Simulation summary

Within r²SCAN+rVV10, the (1 1 2) facet of thallium tetrachlorozincate in #62 is found to have a γ_surf of 0.25 J m⁻².
Within DFT-r2SCAN, the (21-32) facet of Sr2Th3Si3C in #193 is found to have a γ_surf of 1.04 J m⁻².
Within DFT-r2SCAN, the (410) surface of YPd in P213 (remark: perhaps lowered by a distortion) is found to have a γ_surf of 0.94 J m⁻².
The (01-12) facet of PtSnI6 in #148 was studied in r²SCAN+rVV10, where its γ_surf equals 0.22 J m⁻².